First-principles data

Compound; Symmetry; Case; Functional; Remark; γ_surf [J m-2]
trigonal In2Sb4S9(10-12) slab; P-3c1; -; r²SCAN+rVV10; perhaps lowered by a distortion; 0.26
cubic SmKB12(311) slab; Fm-3m; -; r2SCAN; -; 2.44
AgIn2PSe2; I-4m2; (001) surface; r²SCAN+rVV10; -; 0.33
monoclinic IrMg3La(011) slab; P21/m; -; r2SCAN; -; 0.83
monoclinic calcium thiogallate(100) slab; P21/c; -; r2SCAN; -; 0.47
tetragonal Al2HgS4(101) slab; I-4; -; r²SCAN+rVV10; may be polar; 0.65
triclinic PtNi7Ge8(11-2) slab; P-1; treated as non-magnetic; r2SCAN; -; 1.34
orthorhombic OsYB2(100) slab; Pnma; -; r2SCAN; -; 2.36
trigonal IrRb2N2(11-20) slab; P-3m1; -; r2SCAN; -; 0.29
orthorhombic AlIr3Sc2(151) slab; Cmmm; -; r2SCAN; -; 2.20
hexagonal Nb5Ge3C(10-10) slab; P63/mcm; -; r2SCAN; -; 2.11
rhombohedral Tl5Ag2Na5(10-14) slab; R-3m; -; r2SCAN; -; 0.39